the Bethe-Salpeter equation for an X-ray absorption spectrum (on r²SCAN's bands) run on BaZrN2 (P4/nmm) (remark: at one of N's 2 sites) finished: N K-edge XANES first-peak cross section (BSE) = 2.60 Mb
the Bethe-Salpeter equation for an X-ray absorption spectrum (on r²SCAN's bands) run on orthorhombic Cl1 N1 Si1 (#29) finished: N K-edge XANES first-peak cross section (BSE) = 4.11 Mb
the Bethe-Salpeter equation for an X-ray absorption spectrum (on r²SCAN's bands) run on monoclinic Cl1 N1 O1 (#14) finished: N K-edge XANES first-peak cross section (BSE) = 14.3 Mb
the Bethe-Salpeter equation for an X-ray absorption spectrum (on r²SCAN's bands) run on orthorhombic N1 Na5 O4 W1 (#36) finished: N K-edge XANES first-peak cross section (BSE) = 4.73 Mb
the Bethe-Salpeter equation for an X-ray absorption spectrum (on r²SCAN's bands) run on MgGa2SiN4 (Pmn21) (remark: at one of N's 3 sites) finished: N K-edge XANES first-peak cross section (BSE) = 2.92 Mb
the Bethe-Salpeter equation for an X-ray absorption spectrum (on r²SCAN's bands) run on LaWN3 (R3c) finished: N K-edge XANES first-peak cross section (BSE) = 1.83 Mb
the Bethe-Salpeter equation for an X-ray absorption spectrum (on r²SCAN's bands) run on Mg3N2 (Ia-3) (remark: at one of N's 2 sites) finished: N K-edge XANES first-peak cross section (BSE) = 2.59 Mb
the Bethe-Salpeter equation for an X-ray absorption spectrum (on r²SCAN's bands) run on trigonal C1 Hf2 N4 (#164) (remark: at one of N's 2 sites) finished: N K-edge XANES first-peak cross section (BSE) = 3.80 Mb
the Bethe-Salpeter equation for an X-ray absorption spectrum (on r²SCAN's bands) run on tetragonal La1 N4 P1 Zn2 (#121) finished: N K-edge XANES first-peak cross section (BSE) = 1.87 Mb
the Bethe-Salpeter equation for an X-ray absorption spectrum (on r²SCAN's bands) run on cubic Ca3 F3 N1 (#221) finished: N K-edge XANES first-peak cross section (BSE) = 3.60 Mb
the Bethe-Salpeter equation for an X-ray absorption spectrum (on r²SCAN's bands) run on rhombohedral Cl1 N1 Sr2 (#166) finished: N K-edge XANES first-peak cross section (BSE) = 2.99 Mb
the Bethe-Salpeter equation for an X-ray absorption spectrum (on r²SCAN's bands) run on hexagonal GaN finished: N K-edge XANES first-peak cross section (BSE) = 3.17 Mb
the Bethe-Salpeter equation for an X-ray absorption spectrum (on r²SCAN's bands) run on triclinic H8 K2 N4 Zn1 (#2) (remark: at one of N's 4 sites) finished: N K-edge XANES first-peak cross section (BSE) = 1.14 Mb
the Bethe-Salpeter equation for an X-ray absorption spectrum (on r²SCAN's bands) run on trigonal C1 Ca2 F2 N2 (#164) finished: N K-edge XANES first-peak cross section (BSE) = 5.13 Mb
the Bethe-Salpeter equation for an X-ray absorption spectrum (on r²SCAN's bands) run on Mg5ZnN4 (Pmmn) (remark: at one of N's 2 sites) finished: N K-edge XANES first-peak cross section (BSE) = 2.68 Mb
the Bethe-Salpeter equation for an X-ray absorption spectrum (on r²SCAN's bands) run on orthorhombic Ga2 Ge1 N4 Zn1 (#31) (remark: at one of N's 3 sites) finished: N K-edge XANES first-peak cross section (BSE) = 2.90 Mb
the Bethe-Salpeter equation for an X-ray absorption spectrum (on r²SCAN's bands) run on cubic C2 N4 Si1 (#224) finished: N K-edge XANES first-peak cross section (BSE) = 4.03 Mb
the Bethe-Salpeter equation for an X-ray absorption spectrum (on r²SCAN's bands) run on beta-TaON finished: N K-edge XANES first-peak cross section (BSE) = 1.39 Mb
the Bethe-Salpeter equation for an X-ray absorption spectrum (on r²SCAN's bands) run on rhombohedral Cl2 Li5 N1 (#166) finished: N K-edge XANES first-peak cross section (BSE) = 2.90 Mb